Computed values

compound & symmetry & system & functional & ionization energy [eV] \\
\hline
Na3Ca2TaO6 & Fddd & (001) surface, 9.8 Å film & r2SCAN meta-GGA & 3.92 \\
trigonal MgPb$_2$S$_2$Se(11-20) surface & P3m1 & 4.1 Å thick film & EV93 & 4.82 \\